Computed values

At the r2SCAN+D4 level, Sb2AsS2 (C2/m) shows a mass density of 5.15 g cm⁻³ and an energy above the convex hull of competing phases of -8 meV/atom. As measured, Sb2AsS2 (C2/m) has a density of 5.21 g/cm³ (pääkkönenite, calculated from X-ray cell).
According to r²SCAN, 2H AlCu3 martensite has a mass density of 7.50 g cm⁻³, an energy above the convex hull of competing phases of -2 meV/atom, a cohesive energy Ec of 4.02 eV per atom and a DOS at EF of 0.32 per eV per atom.
At the r²SCAN level, TiRhGe (titanium rhodium germanide) (Pnma) shows a mass density of 8.20 g cm⁻³, an energy above the convex hull of competing phases of 13 meV/atom, a cohesive energy Ec of 5.49 eV per atom and a DOS at EF of 0.79 per eV per atom.
According to r2SCAN+rVV10, Ba2O (R-3m) has a mass density of 4.96 g cm⁻³, an energy above the convex hull of competing phases of 138 meV/atom, a cohesive energy Ec of 4.18 eV per atom and a DOS at EF of 0.64 per eV per atom.
At the r²SCAN level, Sc3S2 (scandium sulfide) (R-3m) shows a mass density of 3.38 g cm⁻³, an energy above the convex hull of competing phases of 9 meV/atom, a cohesive energy Ec of 5.27 eV per atom and a DOS at EF of 0.57 per eV per atom.
At the r2SCAN+rVV10 level, SrPdBi2 intermetallic (P4/nmm) shows a mass density of 9.00 g cm⁻³, an energy above the convex hull of competing phases of 32 meV/atom, a cohesive energy Ec of 3.50 eV per atom and a DOS at EF of 0.52 per eV per atom.
At the r²SCAN level, ThAl3 intermetallic (P6_3/mmc) shows a mass density of 6.13 g cm⁻³, an energy above the convex hull of competing phases of -35 meV/atom, a cohesive energy Ec of 4.61 eV per atom and a DOS at EF of 0.55 per eV per atom. In the lab, it shows a density of 6.14 g/cm³ (hexagonal, powder, experimental density; X-ray density is identical).
According to GGA-PBEsol, TiSnSb (titanium tin antimonide) (Fddd) has a mass density of 7.55 g cm⁻³, an energy above the convex hull of competing phases of -13 meV/atom and a DOS at EF of 0.56 per eV per atom.
According to r2SCAN+rVV10, Sn5Te6 (tin telluride) (C2/m) has a mass density of 6.38 g cm⁻³, an energy above the convex hull of competing phases of 16 meV/atom, a cohesive energy Ec of 3.19 eV per atom and a DOS at EF of 0.45 per eV per atom.
At the LDA level, Cu2GeTe3 (Imm2) shows a mass density of 6.35 g cm⁻³, an energy above the convex hull of competing phases of 21 meV/atom and a DOS at EF of 0.18 per eV per atom. In experiments on Cu2GeTe3 (diamond type), the density is 6.11 g/cm³ (calculated from lattice constant, X-ray).
According to r²SCAN, Fe3PdN (Pm-3m) has a mass density of 8.38 g cm⁻³, an energy above the convex hull of competing phases of -29 meV/atom, a cohesive energy Ec of 4.72 eV per atom and a DOS at EF of 0.66 per eV per atom.
According to r²SCAN, Ca2RuO4 (calcium ruthenium oxide) (Pbca) has a mass density of 4.56 g cm⁻³, an energy above the convex hull of competing phases of 21 meV/atom and a cohesive energy Ec of 5.50 eV per atom.
According to r2SCAN+rVV10, NaZnAs (P4/nmm) has a mass density of 4.55 g cm⁻³, an energy above the convex hull of competing phases of -105 meV/atom and a cohesive energy Ec of 2.49 eV per atom.
According to r2SCAN+rVV10, RbInTe (rubidium indium telluride) (P6_3mc) has a mass density of 4.51 g cm⁻³, an energy above the convex hull of competing phases of 130 meV/atom and a cohesive energy Ec of 2.70 eV per atom.
According to r²SCAN, YPd2Cu2Ag intermetallic (Imm2) has a mass density of 9.19 g cm⁻³, an energy above the convex hull of competing phases of -6 meV/atom, a cohesive energy Ec of 4.32 eV per atom and a DOS at EF of 0.26 per eV per atom.
According to r2SCAN+rVV10, HgZn2Se3 (mercury zinc selenide) (Cc) has a mass density of 6.44 g cm⁻³, an energy above the convex hull of competing phases of 15 meV/atom and a cohesive energy Ec of 2.64 eV per atom.